Simulation summary

r2SCAN+rVV10 predicts that Cl adatom on clean Ni(111) (surface coverage 1.20 /nm²) has a shortest Cl(adsorbate)-Ni(surface) bond length of 2.28 Å.